Calculations on the (010) surface of HfZrTiSi$_4$SbSe (space group No. 63) with r2SCAN yield a γ$_{surf}$ of 0.16 J m-2.